Simulation summary

With r²SCAN-L, we obtain for Sn substituting for Ga (site 5 of 6) in InGa6As6Sb [Cm] (1 in 18) a calculated gap between filled and empty levels of 0.000 eV.

Calculations on a neutral gallium-on-platinum antisite defect (Ga_Pt) (site 2 of 3) in tetragonal Ga₃Pt₄ScLa₂ [P-4m2] (pure-element reservoirs, 30-atom supercell) with DFT-PBEsol yield a defect formation energy of 0.91 eV.

With DFT-r2SCAN, we obtain for the (10-10) facet of trigonal CdPb₂Se₃ [P-3m1] (14.6 Å thick film) an ionization potential of 5.00 eV.

With DFT-PBEsol, we obtain for a gadolinium dopant on a vanadium site (Gd_V) in orthorhombic V₂CaO₅ [Pmmn] (1-in-8 replacement) (remark: doubtful) a net spin moment of the cell of 5.552 μB and a largest spin moment on one atom of 6.669 μB.